Computed values

formula	case	theory	remark	energy of the initial state relative to the neutral site alone and a free H atom [eV]
O vacancy in the interface region of SiO2 on Si(001), model 3	5.7 Å into the amorphous SiO2 from interface 1, total charge 0, reaction: Si-Si + a free H atom → Si• + H-Si, or a bridge of H	r²SCAN+rVV10	one path at one site in one model; the start is hardly a minimum; not checked against measurements	-0.16
an O vacancy near the interface of SiO2 on the polar faces of Al0.25Ga0.75N	5.9 Å into the amorphous SiO2 from interface 1, the metal face, (0001), of Al0.25Ga0.75N against SiO2, total charge 0, reaction: among the atoms of Si-Si + a free H atom, a step that forms Si-H	HISS	one path at one site in one model; the start was held apart, and is no minimum; not checked against measurements	0.10